Formula; System; Functional; E_ZPE [eV]; Lowest harmonic vibrational frequency [cm⁻¹]; Largest harmonic wavenumber [cm⁻¹]
gaseous SF5Br⁻; doublet, anion of: bromopentafluorosulfur; ωB97X-D3(BJ); 0.396; 104; 778